DFT results

Compound	Symmetry	Case	Theory	Remark	Enthalpy of formation [eV per atom]	measured
Pd9NiSn2	P4/mmm	-	PBEsol	not the ground state; doubtful	-0.32	-
Sr2PdIn2Sn4	I4/mmm	-	r2SCAN+D3(BJ)-ATM	-	-0.48	-
Ba3SiO5	#215	-	PBEsol+D4	-	-2.96	-
In4SbTe3	#139	-	LDA	doubtful: it includes the strain energy of another functional's geometry	-0.24	-
Ag2O3	#43	-	SevenNet-l3i5 (machine-learned potential)	-	0.07	formation enthalpy = 33.9 kJ/mol (298 K)
Sc2NiAl	P4/mmm	-	LDA	doubtful: it includes the strain energy of another functional's geometry	-0.49	-
Co12HfTiSi8	P-6m2	-	PBEsol	-	-0.68	-
Hf2Ti2Se7Te	#6	nanosheet, 1L	rVV10	-	-1.00	-
Sc4BiTeS2	#47	-	PBEsol	-	-1.27	-
Al3GaSe4TeS	#6	-	PET-OMat-S+D3(BJ) (machine-learned potential)	-	-0.70	-
Mg6Y6PdPtAg2Al2	#174	-	r2SCAN	-	-0.52	-
Sr2Sb2O7	#63	-	r2SCAN	-	-2.28	-
Pd5Zn	#189	-	PBEsol	-	-0.20	-
V4W5	#139	-	PBEsol	-	-0.08	-
HfP2O6ClF	#156	-	rev-vdW-DF2	-	-2.67	-
Au8Sn	#139	-	r2SCAN	-	0.01	-